DFT results

Task: estimate the PBE0-D3(BJ)//ωB97X-D3(BJ) result for the gas-phase dissociative ionization e⁻ + SiH2MeCl → SiH2Me⁺ + Cl + 2 e⁻ (remark: not checked against measurements).
Answer: thermochemical onset at 0 K 12.13 eV

Task: estimate the CCSD(T)//ωB97X-D3(BJ) result for the gas-phase ion-pair formation e⁻ + MnH(CO)2 → Mn(CO)2⁺ + H⁻ + e⁻ (remark: not checked against measurements; a ground state's spin is unsure).
Answer: thermochemical onset at 0 K 8.31 eV

Task: estimate the ωB97M-V//ωB97X-D3(BJ) result for the gas-phase dissociative ionization e⁻ + SiH(NMe2) → SiH⁺ + NMe2 + 2 e⁻ (remark: not checked against measurements).
Answer: thermochemical onset at 0 K 11.83 eV

Q: What does ωB97M-V//ωB97X-D3(BJ) give for the gas-phase dissociative ionization e⁻ + Sn(dmamp)2 → Sn(dmamp) + dmamp⁺ (rearranged) + 2 e⁻ (dmamp: 1-dimethylamino-2-methyl-2-propoxo) (remark: not checked against measurements)?
A: The thermochemical onset at 0 K is 8.73 eV.

Task: estimate the ωB97M-V//ωB97X-D3(BJ) result for the gas-phase dissociative electron attachment e⁻ + Ga(MeCp)Me → GaMe + MeCp⁻ (remark: not checked against measurements).
Answer: thermochemical onset at 0 K -0.49 eV

Q: What does PBE0-D3(BJ)//ωB97X-D3(BJ) give for the gas-phase dissociative ionization e⁻ + C2HF3 → CF2=CH⁺ + F + 2 e⁻ (parent molecule: trifluoroethylene) (remark: a ground state's spin is unsure)?
A: The thermochemical onset at 0 K is 15.17 eV.

Task: estimate the PBE0-D3(BJ)//ωB97X-D3(BJ) result for the formation of the Si(OH)⁺/F⁻ ion pair in electron collisions with free SiF(OH) molecules (remark: not checked against measurements).
Answer: thermochemical onset at 0 K 9.87 eV

Task: estimate the B2GP-PLYP-D3(BJ)//ωB97X-D3(BJ) result for the WH4 + H⁺ + 2e⁻ channel in the electron ionization of gas-phase WH5 (remark: not checked against measurements).
Answer: thermochemical onset at 0 K 15.87 eV

Task: estimate the ωB97M-V//ωB97X-D3(BJ) result for the gas-phase DEA reaction SnH2F2 + e⁻ → SnH2F⁻ + F (remark: not checked against measurements).
Answer: thermochemical onset at 0 K 2.68 eV

Q: What does PBE0-D3(BJ)//ωB97X-D3(BJ) give for dissociative electron attachment to gas-phase WCl5(NCO) producing WCl5⁻ and NCO (remark: not checked against measurements)?
A: The thermochemical onset at 0 K is -0.60 eV.

Task: estimate the PBE0-D3(BJ)//ωB97X-D3(BJ) result for the gas-phase dissociative ionization e⁻ + HfCl3(OMe) → HfCl3⁺ + OCH3 + 2 e⁻ (remark: not checked against measurements).
Answer: thermochemical onset at 0 K 12.93 eV

Q: What does CCSD(T)//ωB97X-D3(BJ) give for the gas-phase dissociative ionization e⁻ + GaCl(OiPr) → Ga(OiPr)⁺ + Cl + 2 e⁻ (remark: not checked against measurements)?
A: The thermochemical onset at 0 K is 11.06 eV.

Task: estimate the ωB97M-V//ωB97X-D3(BJ) result for the gas-phase dissociative electron attachment e⁻ + PMe2(iPr) → PMe(iPr) + CH3⁻ (remark: not checked against measurements).
Answer: thermochemical onset at 0 K 3.14 eV

Task: estimate the PBE0-D3(BJ)//ωB97X-D3(BJ) result for the gas-phase dissociative ionization e⁻ + YCl3(CO) → YCl2(CO) + Cl⁺ + 2 e⁻ (remark: not checked against measurements).
Answer: thermochemical onset at 0 K 17.83 eV

Q: What does r2SCAN-D4//ωB97X-D3(BJ) give for the gas-phase ion-pair formation e⁻ + SiCpF → SiCp⁺ + F⁻ + e⁻ (remark: not checked against measurements)?
A: The thermochemical onset at 0 K is 8.01 eV.

Task: estimate the r2SCAN-D4//ωB97X-D3(BJ) result for the gas-phase dissociative ionization e⁻ + SnMe3(OAc) → SnMe2(OAc)⁺ + CH3 + 2 e⁻ (remark: not checked against measurements).
Answer: thermochemical onset at 0 K 8.59 eV

Q: What does PBE0-D3(BJ)//ωB97X-D3(BJ) give for the gas-phase dissociative electron attachment e⁻ + YCl2(NEtMe) → YCl(NEtMe)⁻ + Cl (remark: not checked against measurements)?
A: The thermochemical onset at 0 K is 4.42 eV.

Q: What does B2GP-PLYP-D3(BJ)//ωB97X-D3(BJ) give for the gas-phase dissociative ionization e⁻ + HfMe4 → HfMe3⁺ + CH3 + 2 e⁻ (remark: not checked against measurements)?
A: The thermochemical onset at 0 K is 9.68 eV.

Task: estimate the ωB97M-V//ωB97X-D3(BJ) result for the gas-phase DEA reaction PHF2 + e⁻ → PF2⁻ + H (remark: not checked against measurements).
Answer: thermochemical onset at 0 K 2.39 eV

Task: estimate the ωB97M-V//ωB97X-D3(BJ) result for the gas-phase dissociative ionization e⁻ + RuO → Ru + O⁺ + 2 e⁻ (remark: not checked against measurements; an atom's spin-orbit lowering may be too small).
Answer: thermochemical onset at 0 K 18.44 eV

Q: What does r2SCAN-D4//ωB97X-D3(BJ) give for the OsOCl2 + O⁺ + 2e⁻ channel in the electron ionization of gas-phase OsO2Cl2 (remark: not checked against measurements)?
A: The thermochemical onset at 0 K is 18.84 eV.

Q: What does PBE0-D3(BJ)//ωB97X-D3(BJ) give for the gas-phase DEA reaction SnH(OH)3 + e⁻ → Sn(OH)3⁻ + H (remark: not checked against measurements)?
A: The thermochemical onset at 0 K is 0.03 eV.

Task: estimate the PBE0-D3(BJ)//ωB97X-D3(BJ) result for the gas-phase dissociative electron attachment e⁻ + GaMe2(NH2) → GaMe(NH2) + CH3⁻ (remark: not checked against measurements).
Answer: thermochemical onset at 0 K 3.25 eV

Task: estimate the PBE0-D3(BJ)//ωB97X-D3(BJ) result for the gas-phase ion-pair formation e⁻ + 1-C6H12 → CH2CHCH2CH2⁺ (rearranged) + C2H5⁻ + e⁻ (parent molecule: 1-hexene) (remark: not checked against measurements).
Answer: thermochemical onset at 0 K 10.62 eV

Q: What does r2SCAN-D4//ωB97X-D3(BJ) give for the gas-phase DEA reaction AlFBr2 + e⁻ → AlBr2⁻ + F (remark: not checked against measurements)?
A: The thermochemical onset at 0 K is 4.15 eV.

Q: What does B2GP-PLYP-D3(BJ)//ωB97X-D3(BJ) give for the gas-phase dissociative electron attachment e⁻ + EtPO3H2 → CH3CH2PO2OH⁻ + H (parent molecule: ethylphosphonic acid) (remark: not checked against measurements)?
A: The thermochemical onset at 0 K is 0.78 eV.

Task: estimate the r2SCAN-D4//ωB97X-D3(BJ) result for MoOCl⁺ formation from gas-phase MoOClBr (e⁻ + MoOClBr → MoOCl⁺ + Br + 2e⁻) (remark: not checked against measurements).
Answer: thermochemical onset at 0 K 12.23 eV

Task: estimate the B2GP-PLYP-D3(BJ)//ωB97X-D3(BJ) result for the gas-phase dissociative electron attachment e⁻ + Zr(OtBu)2 → Zr(OtBu) + OtBu⁻ (remark: not checked against measurements; spin-contaminated).
Answer: thermochemical onset at 0 K 3.32 eV

Q: What does ωB97M-V//ωB97X-D3(BJ) give for the gas-phase dissociative ionization e⁻ + AlMe2(OH) → AlMe(OH) + CH3⁺ + 2 e⁻ (remark: not checked against measurements)?
A: The thermochemical onset at 0 K is 13.35 eV.

Task: estimate the r2SCAN-D4//ωB97X-D3(BJ) result for the gas-phase ion-pair formation e⁻ + Hf(NMe2)3 → Hf(NMe2)2⁺ + NMe2⁻ + e⁻ (remark: not checked against measurements).
Answer: thermochemical onset at 0 K 8.96 eV

Q: What does r2SCAN-D4//ωB97X-D3(BJ) give for the Mo(CO)3⁺ + C2H4 + 2e⁻ channel in electron ionization of gas-phase Mo(C2H4)(CO)3 (remark: not checked against measurements)?
A: The thermochemical onset at 0 K is 9.55 eV.

Q: What does r2SCAN-D4//ωB97X-D3(BJ) give for the electron-induced fragmentation of a free Ga(CF3) molecule into a singly charged gallium cation, neutral CF3 and 2 outgoing electrons (remark: not checked against measurements)?
A: The thermochemical onset at 0 K is 8.74 eV.